r2SCAN+rVV10//rev-vdW-DF2 gives Ir(MeCp)(chd) adsorbed on Ir(111) precovered with 1.2 (MeCp) per nm² (1.61 nm² cell, chd: 1,3-cyclohexadiene) (remark: the same calculation in rev-vdW-DF2 missed its lab check on clean surfaces) an adsorption energy ΔE_ads (exothermic negative) of -1.09 eV.
r2SCAN+rVV10 gives a short-circuited WSi₂(110)/wurtzite AlN(0001)/WSi₂(110) capacitor (8 cation planes thick, tetragonal WSi2 strained to fit the film, abrupt single-domain model) (remark: not checked against measurements; an electrode reconstructed) an out-of-plane polarisation at the film centre normalised to the bulk value of 101 %.
PBE0-D3(BJ)/SMD//B3LYP-D4 gives Si-O scission by HF₂⁻(aq) in Si(OH)₃-OZr(OH)₃ (Zr silicate cluster) (associative attack at 1 molar etchant, with 3 more water molecules included explicitly) (remark: this method missed its lab check; the metal has fewer neighbors than in many solids, so may react far more easily than its film; the metal may hold too few waters; forms with a further bridge, which can be much lower, were left out) a Gibbs energy of activation at 25 °C taken as the largest increase from the reactants or any preceding minimum of 53.0 kJ/mol and a lg(k/s⁻¹) per bond from Eyring theory at 25 °C and c(etchant) = 1 mol/L of 3.5.
HSE06-D3(BJ)//r2SCAN+rVV10 predicts that the reaction O-H* + Hf(NMe2)4 → O-Hf(NMe2)3* + HNMe2 (Hf(NMe2)4 = tetrakis(dimethylamido)hafnium) on amorphous InGaZnO4 with 6.9 OH per nm² (1.16 nm² cell) (remark: not checked against measurements; one patch of a glass that a learned potential made; the slab has a lower form) has an E(adsorbed products) − E(separated reactants) of -2.88 eV, a reaction energy including product desorption, relative to the separated reactants of -2.06 eV, a ΔE_rxn (separated reactants → separated products, surface annealed) of -2.15 eV and a desorption energy E_des of the gas-phase product of 0.82 eV.
r2SCAN+rVV10 predicts that the reaction O-H* + HfCp2Me2 → O-Hf(C5H5)2Me* + CH4 (HfCp2Me2 = bis(cyclopentadienyl)dimethylhafnium) on TiN(111) with θ(O) = 1 at the next N sites and θ(H) = 1/3 on top of the O (0.93 nm² surface unit cell) has a Bader charge of the reacting H atom at the transition state of 0.44 e, a Bader charge of the reacting Hf atom at the transition state of 2.15 e and a Bader charge of the reacting C atom at the transition state of -0.56 e.
GGA-PBEsol gives hexagonal 4H-NaTaO₃ (at zero stress) (remark: not checked against measurements; the 4H hexagonal cell's phonons weren't tested) a relative phase energy E − E(perovskite) of 609.3 meV per formula unit.
DD-PBE0 on HSE06 geometries predicts that a Si vacancy neighboring O in an interstitial position in beta-silicon nitride (charge +3, spin 1/2, about C1 symmetry, nucleus: Si with 4 N at 1.72 to 1.83 Å, 2.74 Å from the atom with the most spin) has a spin density integrated over the atom's Voronoi cell of 0.011 electrons.
RPBE//r2SCAN+rVV10 predicts that the reaction OH(surface) + 1/2 F2(g) → F(surface) + 1/2 O2(g) + 1/2 H2(g) on rearranged configuration of the OH-covered amorphous Al₂O₃ surface after exchange of 3.6 OH groups per nm² for F (surface unit cell of 1.11 nm²) (remark: not checked against measurements; a rebuilt layer, which a real surface needn't reach; one patch of a glass that a learned potential made) has a ΔEr averaged over coverage from 0 to this value of -0.78 eV.
RPBE on rescaled r2SCAN geometries gives a freestanding [100]-oriented nanowire, 1.84 nm in diameter, of ruthenium aluminide in #221 (modeled as a periodic Al₃₀Ru₃₀ cell of 60 atoms) (remark: functionals differ widely on its moments) a density of states at the Fermi level of 0.860 states/(eV atom).
HSE gives interstitial H near the interface of fully strained Si₀.₅Ge₀.₅ on Si(001) (0.0 Å into the Si from interface 1, bonded to 1 Ge + 1 Si at charge +1, bonded to 1 Si at charge -1) (remark: one site in one model) a M_tot (spin) for charge state +1 of 0.00 μ_B, a nearest-neighbour distance of the H atom (H–Si), q = +1 of 1.556 Å and an intrinsic atomic orbital (IAO) partial charge of H in charge state +1 of -0.12 e.
r2SCAN with semicore states predicts that an O atom (bonded to 1 In, 1 Ga and 2 Zn at 1.84 to 2.32 Å) in amorphous indium gallium zinc oxide with an atomic ratio of In:Ga:Zn = 1:1:2 (quenched structure 6, no defects) (remark: such values missed their lab check; a learned potential made the glass) has a ¹⁷O quadrupolar coupling constant C_Q of 1.92 MHz.
ωB97M(2) with measured sublimation enthalpies and rev-vdW-DF2's formation energy of the solid predicts that the reaction Co(Me-amd)2(g) + Si2H6(g) → CoSi2(s) + HMe-amd(g) + CH3NCNCH3(g) + 1/2 C2H4(g) + 3 H2(g) (HMe-amd: N,N'-dimethylacetamidine, Me-amd: N,N'-dimethylacetamidinate) (remark: the same calculation in ωB97M-V missed its lab check) has a ΔH_298K for the reaction of -1.24 eV.
ωB97M-V/SMD//B3LYP-D4 predicts that the aqueous cleavage of the Si-O bond of Si(OSiH3)F2-OSiH3 (a cluster model of SiO2) by HCl (3 further explicit waters, etchant at 1 mol/L, its parts already together, associative path) (remark: this method missed its lab check) has an E_elec(RC) rel. to isolated reactants of -36.8 kJ/mol, an electronic energy of the Si–O bond-forming first transition state with respect to the separated reactants of -5.3 kJ/mol, an electronic energy ΔE of the first intermediate (an adduct) with the separated reactants as zero of -16.5 kJ/mol, an electronic energy of the second transition state relative to the separated reactants (Si-Cl forms and H transfer) of 26.6 kJ/mol, an electronic energy of the second intermediate (adduct) relative to the isolated reactants of 3.0 kJ/mol and an electronic energy of TS3 (Si-O bond cleavage) relative to the separated reactants of 24.0 kJ/mol.
GGA-PBEsol predicts that monoclinic (P21/c) ZrO2 with Y on 6.25% of the cation sites and compensating vacancies on 1.56% of the O sites (clamped to the polar phase's (111) plane at +1% biaxial strain, in its own lowest orientation, one quasi-random Zr30Y2O63 cell) (remark: not checked against measurements) has an average clamped static dielectric constant of 21.5, a zero-frequency out-of-plane permittivity, strain-clamped, with long axis roughly 55° and twofold axis roughly 55° from the film normal and the normal in the obtuse monoclinic angle of 22.5, a mean optical dielectric constant of 5.40, a lowest principal clamped static permittivity ε^S of 19.0, an intermediate principal static dielectric constant (strain-clamped) of 22.2 and a highest principal component of the static clamped-strain permittivity of 23.4.
ωB97X-D3(BJ) predicts that gaseous ZnMe2(NHMe2) (name: (dimethylamine)dimethylzinc) has a Zn Hirshfeld charge of 0.41 e, a charge per CH3 ligand (Hirshfeld) of -0.29 e and a Hirshfeld charge on the dimethylamine ligand of 0.18 e.
HSE06 (partly with r2SCAN force constants) + T-matrix and Boltzmann transport gives Pt on C's site in 4H-SiC in P63mc (4H polytype, quasi-cubic (k) C site, neutral, averaged over directions) (remark: the same calculation in r2SCAN missed its lab check; from a small supercell, whose images affect the defect strongly) a defect concentration at which κ_latt(300 K) is 10% below its defect-free value of 1e+18 cm⁻³ and a defect concentration at which κ_latt(300 K) is 50% below its defect-free value of 2.1e+19 cm⁻³.
PBE0-D3(BJ)//ωB97X-D3(BJ) gives the gas-phase dissociation CF3 → CF2 + F (remark: not checked against measurements) a bond dissociation energy at 0 K of 3.86 eV.
r2SCAN+rVV10 gives BuOH adsorbed on bare Cu2O(111) (undissociated, 0.81 molecules/nm²) a net Bader charge of the adsorbate of 0.04 e and an adsorption-induced vacuum level shift of -0.66 eV.
GGA-PBEsol gives O atoms dispersed at random in the lattice interstices of cobalt aluminide in #221 (N_defects/N_sites = 2.8/100) (remark: the interstitials may not be on their most stable site) a smallest nearest-neighbour separation between oxygen atoms of 2.64 Å, a minimum O–Al nearest-neighbor distance of 1.80 Å, a minimum O–Co nearest-neighbor distance of 1.82 Å, a smallest nearest-neighbour separation between aluminum atoms of 2.74 Å, a minimum Al–Co nearest-neighbor distance of 2.26 Å and a smallest nearest-neighbour separation between cobalt atoms of 2.51 Å.
optB88-vdW//rev-vdW-DF2 predicts that Si(CH₃)₃/Cu(111) (remark: the same calculation in rev-vdW-DF2 missed its lab check) has a formation energy E_f with respect to gaseous CH₄, SiH₄ and H₂ of 0.16 eV.
harmonic transition-state theory on r2SCAN+rVV10//rev-vdW-DF2 predicts that the reaction Mo((CH3)3CN)2* → Mo((CH3)3CN)* + (CH3)3CN* on Mo(321) (remark: the same calculation in rev-vdW-DF2 missed its lab check on barriers) has a base-10 logarithm of the forward reaction rate constant in s⁻¹ at 200 °C of 6.1, a base-10 logarithm of the forward reaction rate constant in s⁻¹ at 300 °C of 7.4, a base-10 logarithm of the forward reaction rate constant in s⁻¹ at 400 °C of 8.3 and a log10 of the reverse rate coefficient in s⁻¹ per surface site at 300 °C, for unit coverages of the reacting species of 6.0.
HSE predicts that Hf at a substitutional site in cubic diamond (carbon) has a PL band width W(300 K) for electron capture by the +1 state of 0.44 eV.
r2SCAN+rVV10 predicts that ZnO (wurtzite), Ca content 16.7% of cation sites (0 GPa, Zn₄₀Ca₈O₄₈ quasirandom supercell, single configuration) (remark: not checked against measurements) has a unit-cell parameter a of 3.318 Å and a c of 5.215 Å.
RPBE gives Al on the Si site at the (112)[11̄0] symmetric tilt grain boundary in C11b WSi₂ (one impurity atom per 0.82 nm²) (remark: not checked against measurements) a Rice-Wang change in cleavage work per impurity atom (negative when embrittling), impurity at its minimum-energy site on either cleaved surface of 0.33 eV.